We ran HSE06 on Y2Al3BN6 (P3m1) (on the lattice of Sc2Al3BN6) and found that its calculated bandgap energy is 2.24 eV.
When HgTlTe (Pnma) is calculated with optB88-vdW, the calculated bandgap energy is 0.00 eV.
We ran HSE06 on Ti₃GeO₈ (Cmmm) and found that its calculated bandgap energy is 3.15 eV.
When InScO₃ (P6₃/mmc) is calculated with PBE0, the calculated bandgap energy is 4.47 eV.
When Cd₄ZnSe₅ (I-4m2) is calculated with r2SCAN, the calculated bandgap energy is 1.10 eV.
When YOBiS₂ (P4/nmm) is calculated with HSE06 (remark: doubtful: the k-points may have missed a band edge, or a crossing of bands), the calculated bandgap energy is 1.22 eV.
We ran revPBE+D3(BJ) on Mg₂SSe (P3m1) and found that its calculated bandgap energy is 2.91 eV.
When YAlN₂ (P4/mmm) is calculated with HSE03, the calculated bandgap energy is 1.34 eV.